r²SCAN with half a core hole predicts that an O atom (neighbours Ga at 1.91 Å (which has 3 O), Zn at 1.96 Å (4 O), Zn at 2.02 Å (4 O), Zn at 2.05 Å (4 O); 2.48 Å from the defect) at an O vacancy (charge 0; the missing O was bonded to 1 In, 1 Ga and 2 Zn; nearest metals Ga at 1.5 Å, In at 2.0 Å, Zn at 2.1 Å, Zn at 2.8 Å and Zn at 2.9 Å) in amorphous In-Ga-Zn oxide (In:Ga:Zn = 5:1:6) (1 eV broadening, energy scale calibrated to ZnO's measured peak) (remark: not checked against measurements; a learned potential made the glass) has a peak cross-section of the O K-edge absorption (1st of 2 peaks) of 1.35 Mb and a peak cross-section of the O K-edge absorption (2nd of 2 peaks) of 0.47 Mb. CCSD(T)//ωB97X-D3(BJ) predicts that H atom loss from gas-phase CH2=NH to form H2CN (parent molecule: methanimine) (remark: not checked against measurements) has a bond dissociation energy at 0 K of 3.71 eV. a collision-limit estimate on CCSD(T)//PBE0-D3(BJ) with Lindemann falloff predicts that the gas-phase reaction HfBr4 → HfBr3 + Br (remark: not checked against measurements) has a log10 of an upper bound on the rate constant in s⁻¹ (300 °C, in 100 Pa of N2) of -22.6. harmonic transition-state theory on rev-vdW-DF2 predicts that NO* dissociation to N* and O* on the Ru(10-15) surface (remark: this method missed its lab check on barriers) has a log10 of the forward rate constant in s⁻¹ (200 °C) of 12.8, a log10 of the forward rate constant in s⁻¹ (300 °C) of 12.8, a log10 of the forward rate constant in s⁻¹ (400 °C) of 12.9 and a log10 of the backward rate constant in s⁻¹ (300 °C, per site at unit coverages) of -5.4. r²SCAN+rVV10//rev-vdW-DF2 predicts that the reaction C2H2* → 2 CH* on Al-terminated γ-TiAl(110) (remark: not checked against measurements; the slab's lower magnetic state isn't used) has a reaction energy (each species adsorbed separately) of -0.55 eV. r²SCAN+rVV10//rev-vdW-DF2 predicts that Al(CH3CH(CH2)CH3)2I adsorbed on a (110)-oriented, aluminum-terminated Al3Ti substrate (remark: the same calculation in rev-vdW-DF2 missed its lab check; some starts fell apart, so it may be short-lived) has an adsorption energy (negative if bound) of -1.59 eV and a formation energy (against Al(s), CH4(g), HI(g) and H2(g)) of 3.12 eV. B2GP-PLYP-D3(BJ)//ωB97X-D3(BJ) gives the electron-attachment-induced fragmentation of vapor-phase HfHCl2 into HfHCl⁻ and neutral Cl (remark: not checked against measurements) a thermochemical threshold energy at 0 K of 4.43 eV. ωB97M-V//ωB97X-D3(BJ) predicts that the dissociation of rearranged CFI3⁺ into CFI2⁺ and I in the gas phase (remark: not checked against measurements) has a dissociation energy at 0 K of 0.22 eV. r²SCAN + transition-state theory with a kT/h prefactor gives a regular O atom near the interface of amorphous Al2O3 on amorphous InGaZn4O7 (0.2 Å into the amorphous InGaZn4O7 from interface 2, total charge +1, reaction: O-H → H on another O, sought towards the channel's middle) (remark: one path at one site in one model; not checked against measurements) a log10 of the zero-point-corrected forward rate per second (at 125 °C) of 5.7, a log10 of the zero-point-corrected forward rate per second (at 400 °C) of 8.9, a log10 of the zero-point-corrected reverse rate per second (at 125 °C) of 10.2 and a log10 of the zero-point-corrected reverse rate per second (at 400 °C) of 11.6. ωB97M-V//ωB97X-D3(BJ) predicts that the reaction GeCl(NH2)2(g) → GeCl(NH2)(g) + NH2(g) (remark: not checked against measurements) has a bond dissociation energy at 0 K of 1.38 eV. ωB97M-V//ωB97X-D3(BJ) predicts that the gas-phase dissociation YCl2(OiPr)⁻ → YCl2⁻ + OiPr (remark: not checked against measurements) has a dissociation energy at 0 K of 4.55 eV. PBEsol ΔSCF on r²SCAN+rVV10 geometries predicts that a surface Zr atom (bonded to 5 F and 3 O; 1.8 Å below the surface's top heavy atom; one of 3 alike) of surface-fluorinated (-111)-oriented monoclinic ZrO2 (fluorine areal density 18.0 nm⁻²) (remark: its lab check passed, but had no case like this; the surface is metastable, as it has a lower form; its calibration, in a metal, may not carry over; less sure for a transition metal in a compound) has a core-level Zr 3d5/2 binding energy (from the vacuum level, calibrated to one measured line) of 189.35 eV. r²SCAN gives the IDB*-type inversion domain boundary on the (10-10) plane of aluminum nitride (P63mc, no. 186) (under 2% tensile biaxial strain in the plane) an expansion normal to the fault of 0.019 Å. rev-vdW-DF2//r²SCAN+rVV10 gives HNMe2 adsorbed on amorphous SiO2 with 2.1 OSiMe3 and 2.1 OH per nm² (coverage 0.69 per nm², intact) (remark: not checked against measurements; distant slab atoms move, so it may depend on the cell's size; one small patch, and a learned potential made the glass; the surface is metastable, as it has a lower form) an adsorption energy (negative if bound) of -0.83 eV. r²SCAN+rVV10 gives an isolated slab with 6 metal-atom layers built from bulk P21/c HfO2 in the (-111) orientation (bare, doped with 2 Gd for Hf and 1 O vacancy per 44 Å² cell, dopants in the second cation layer) (remark: not checked against measurements) a mean effective coordination number of Gd of 7.05, a mean bond length of Gd of 2.319 Å, a mean Bader charge of Gd of 2.12 e, a shortest distance from Gd to Gd of 3.68 Å, a shortest distance from Gd to O vacancy of 3.44 Å and a mean change in the bond vectors far from the dopants of 0.06 Å. r²SCAN gives an O atom (bonded to 3 In; 2.85 Å from the defect) at an O vacancy holding two H (charge 0; as two H on metals; the missing O was bonded to 1 In, 1 Ga and 1 Zn; nearest metals Ga at 1.9 Å, Zn at 2.3 Å, In at 2.5 Å, Ga at 2.8 Å and Ga at 3.1 Å) in a-InGaZnO4 (remark: not checked against measurements; a learned potential made the glass; includes a lasting rearrangement of the glass; with the core hole its sign may differ) an initial-state O 1s binding-energy shift (relative to its element's mean in the defect-free film) of -0.47 eV and an initial-state O 1s binding-energy shift (relative to the same atom without the defect) of 0.06 eV. r²SCAN+rVV10//rev-vdW-DF2 gives the C2H2/Rh(111) adsorption system (remark: the same calculation in rev-vdW-DF2 missed its lab check on binding energies; the slab's lower magnetic state isn't used) a harmonic free energy of adsorption at 10 Pa (200 °C) of -1.91 eV, a harmonic free energy of adsorption at 10 Pa (300 °C) of -1.66 eV and a harmonic free energy of adsorption at 10 Pa (400 °C) of -1.40 eV. transition-state theory on r²SCAN+rVV10 gives the reaction N-H* + Ru(tmm)(CO)3 → N-Ru(CO)3(tmm·H)* (Ru(tmm)(CO)3 = tricarbonyl(trimethylenemethane)ruthenium) at a full inhibitor layer of CF3COOH (bound by CF3COOH + NH2* → C2O2F3* + NH3; 3.4 per nm²) on a-Si3N4 with 4.3 NH2/nm² and 4.3 NH/nm² (1.16 nm² cell, gas at 10 Pa) (remark: not checked against measurements; from a constrained structure, not a true saddle; its edge-sharing tetrahedra may be unusually reactive; one patch of a glass that a learned potential made; the product can fall back, so it assumes a further step that takes 1 s; the slab has a lower form; the true top may be higher; with estimated vibrations) a log10 of the net rate per site in s⁻¹, ignoring competing reactions (150 °C) of -21.0, a log10 of the net rate per site in s⁻¹, ignoring competing reactions (250 °C) of -19.6 and a log10 of the net rate per site in s⁻¹, ignoring competing reactions (350 °C) of -18.6. LAK + Landauer transport gives Si substituting for Ti at the asymmetric 82° grain boundary (-1 3 -2)/(-1 0 1) in C54 TiSi2 (lowest arrangement found, 2.48 antisite atoms per nm², with a the shortest axis and c the longest) (remark: the same calculation in r2SCAN missed its lab check on pure metals' clean boundaries; includes any change in the boundary's own structure) a specific resistance added to the clean boundary's of 0.22 fΩ m². CCSD(T) with measured sublimation enthalpies predicts that the reaction MoH2Cp2(g) + 4 H2(g) → Mo(s) + 5 C2H4(g) has a reaction enthalpy at 298 K of -0.20 eV. ωB97M-V/SMD//B3LYP-D4 predicts that the Zr-O hydrolysis step in acidic wet etching of ZrO2 (modeled by the Zr(OH)3-OZr(OH)3 cluster) with aqueous H3O⁺ (3 further explicit waters, etchant at 1 mol/L, hydrolysis) (remark: this method missed its lab check; the change with temperature is unreliable; the metal has fewer neighbors than in many solids, so may react far more easily than its film; the metal may hold too few waters; ωB97M-V's barriers on metals are below measured ones; forms with a further bridge, which can be much lower, were left out) has a Gibbs energy barrier at 80 °C (largest rise from the reactants or any minimum reached first) of 59.4 kJ/mol, a log10 of the Eyring rate per bond in s⁻¹ (80 °C, 1 mol/L of etchant) of 4.1, a Gibbs energy barrier at 160 °C (largest rise from the reactants or any minimum reached first) of 61.5 kJ/mol and a log10 of the Eyring rate per bond in s⁻¹ (160 °C, 1 mol/L of etchant) of 5.5. HSE06 (partly with r²SCAN force constants) + T-matrix and Boltzmann transport predicts that a substitutional P impurity at the Al site in alpha-aluminum oxide (R-3c, no. 167) (neutral, averaged over directions) (remark: the same calculation in r2SCAN missed its lab check) has a lattice thermal conductivity at 300 K (1e17 defects/cm³) of 37.3 W/(m K), a lattice thermal conductivity at 300 K (1e18 defects/cm³) of 37.2 W/(m K), a lattice thermal conductivity at 300 K (1e19 defects/cm³) of 36.3 W/(m K), a lattice thermal conductivity at 300 K (1e20 defects/cm³) of 30.2 W/(m K) and a lattice thermal conductivity at 300 K (1e21 defects/cm³) of 17.4 W/(m K). r²SCAN predicts that wurtzite AlN with Be on 16.7% of the cation sites and Si on 16.7% of the cation sites (stress-free, one quasi-random Al32Be8Si8N48 cell) has a static permittivity perpendicular to c (at fixed strain) of 8.77 and a static permittivity along c (at fixed strain) of 9.98. PBEsol ΔSCF on r²SCAN+rVV10 geometries gives a surface Hf atom (bonded to 6 O, and to O of the adsorbate; 3.3 Å below the adsorbate-free surface's top heavy atom; one of 2 alike) beside intact adsorbed hexafluoroacetylacetone (enol) on amorphous HfO2 with 6.7 OH groups/nm² (coverage 0.84 per nm²) (remark: its lab check passed, but had no case like this; one small patch, and a learned potential made the glass; its calibration, in a metal, may not carry over; at best metastable, as a reacted form is lower; a bond of the surface opens; less sure for a transition metal in a compound) a core-level Hf 4f7/2 binding energy (from the vacuum level of the adsorbate-free surface, calibrated to one measured line) of 20.63 eV.